Simulation summary

| Formula | Symmetry | Case | Functional | Remark | Result |
|---|---|---|---|---|---|
| Ag5ScY4(101) slab | P4/mmm, no. 123 | 10.3 Å thick film | r²SCAN | - | average nearest-neighbor distance ⟨dNN⟩ 3.006 Å; film thickness t from the outermost nuclear positions 9.621 Å; minimum atomic pair distance r_min 2.881 Å |
| Ga2In4As5Sb | P2, no. 3 | - | TPSSh | doubtful: the run may have ended in a false, metastable or unconverged electronic or spin state | calculated highest occupied to lowest unoccupied eigenvalue gap 0.091 eV |
| ordered Cd0.4Hg0.6Te(100) slab | Imm2, no. 44 | 9.2 Å thick film | HSE06 | - | E_vac − E_VBM 5.50 eV |
| MoTi5 | P-1, no. 2 | neutral Ti vacancy defect (13-fold site), supercell size: 36 atoms | rev-vdW-DF2 | - | density of states within about 0.4 eV of the Fermi energy 1.331 states/eV per atom |
| ordered CaPdAl2Si0.5Ge0.5 | Amm2, no. 38 | - | PET-MAD-S 1.6 (machine-learned potential) | - | transverse elastic wave velocity in the polycrystal 3.134 km s⁻¹; ΘD (elastic) 390.6 K |
| Mo3S3SeTe2 | Cm | sheet, 2 layers | vdW-DF3-opt1 | doubtful | electron affinity (EA) 3.70 eV |
| CrTi2N3 | C2/m, no. 12 | Bi-on-Ti substitution (site 2 of 3), 8.33% Bi-doped | r²SCAN | doubtful | unit cell dimension a 13.07 Å; b-axis length 3.036 Å; c 6.002 Å; average of the 6 shortest interatomic distances from the doping site 2.282 Å; atomic volume change ΔΩ/Ω0 4.435 % |
| YCoF5 | C2/c | O substituting for F (2-fold site), 1 in 20 | r²SCAN+rVV10 | doubtful: it includes the strain energy of another functional's geometry | substitution energy E_sub 2.36 eV |